Computed values

formula  space group  case  functional  remark  result
YAsTe  Pnma, No. 62  at a temperature of 600 K  r2SCAN+rVV10  -  frequency below which phonons contribute 50% of κL in 100 nm grains 69 cm^-1; frequency below which phonons contribute 90% of κL in 100 nm grains 132 cm^-1
rock-salt rubidium fluoride  -  negative charge carriers (e⁻)  r2SCAN + spin-orbit coupling  -  S (900 K, doping 1e+18 cm⁻³) -542 μV K⁻¹; S (900 K, doping 1e+19 cm⁻³) -345 μV K⁻¹; S (900 K, doping 1e+20 cm⁻³) -162 μV K⁻¹
C-type holmium oxide  -  at a temperature of 600 K  DFT-r2SCAN  -  frequency below which phonons contribute 50% of κL 47 cm^-1; frequency below which phonons contribute 90% of κL 118 cm^-1
Ba2MgAsP  Cmc21, No. 36  -  r2SCAN and r2SCAN+rVV10  signs depend on the cell's orientation  Pockels coefficient r33 -4.49 pm/V; Pockels coefficient r23 1.96 pm/V; Pockels coefficient r42 1.94 pm/V; Pockels coefficient r13 1.65 pm/V; Pockels coefficient r51 1.28 pm/V